First-principles data

| Formula | Symmetry | System | Functional | Remark | Result | expt. |
|---|---|---|---|---|---|---|
| NiVSi | #74 | - | DFT-r2SCAN | - | bulk resistivity at room temperature 35.9 μΩ cm | - |
| Sc2RuIr | P4/mmm | on the lattice of Sc2RuNi | r²SCAN+rVV10 | doubtful | density of states N(E) averaged over approximately E_F ± 0.2 eV 0.349 states/eV per atom | - |
| ZnHgMg2Te2S2 | #42 | - | DFT-PBEsol | doubtful | hole effective mass (harmonic mean over directions) 0.274 m₀ | - |
| Ga4Zn2Ca | #139 | - | PET-MAD-S 1.6 (machine-learned potential) | without LO-TO splitting | highest-frequency Γ mode without LO–TO splitting 313 cm^-1 | - |
| CuAlSe2 | P42/m | +2.25% biaxial strain in the (001) plane | DFT-PBEsol | - | calculated bandgap energy 2.28 eV | unstrained CuAlSe2 (chalcopyrite, I-42d): band gap 2.7 eV (direct) |
| In2GaAlSb2As2 | P1 | - | PET-OMat-S+D3(BJ) (machine-learned potential) | - | Voigt–Reuss–Hill shear modulus 27.18 GPa; E_Hill 69.67 GPa; highest Γ-point phonon frequency of the simulation cell 342.8 cm^-1; enthalpy of mixing ΔH_mix from the I-4 end members In2GaAlAs4 and In2GaAlSb4 8.088 meV/atom; isotropic Poisson ratio (VRH) 0.281; Vickers hardness (empirical model) 4.104 GPa | - |
| SnAg2F6 | #162 | - | SG4 | doubtful: the cell is unstable against strain in DFT | elastic tensor component C11 56.40 GPa; elastic tensor component C12 47.30 GPa; elastic tensor component C13 56.99 GPa; elastic tensor component C33 79.72 GPa; elastic tensor component C44 3.80 GPa | - |
| GaNi9Ge2 | #164 | - | DFT-PBEsol | - | enthalpy of mixing ΔH_mix from the Pm-3m end members Ni3Ge and Ni3Ga -0.774 meV/atom; isotropic Poisson ratio (VRH) 0.304; longitudinal sound velocity v_l (polycrystalline) 6.059 km/s; polycrystalline shear wave velocity 3.216 km/s; Debye characteristic temperature from elastic data 481.7 K | - |